Calculated properties

When electrons in the conduction band of BiRbS4Si in No. 14 is calculated with HSE06 with spin–orbit coupling, the highest power factor over relaxation time (300 K) is 4.7 ×10¹⁰ W/(m K² s), the highest power factor over relaxation time (600 K) is 9.2 ×10¹⁰ W/(m K² s) and the highest power factor over relaxation time (900 K) is 12 ×10¹⁰ W/(m K² s).